First-principles data

Task: estimate the DFT-r2SCAN result for hexagonal NbSi2.
Answer: root mean square Fermi speed 0.45 ×10⁶ m/s, coupling weighted logarithmic mean phonon energy 29 meV, coupling weighted root mean square phonon energy 32 meV, lambda times mean square phonon energy 370 meV², phonon energy below which half of lambda lies 28 meV and highest phonon energy 51 meV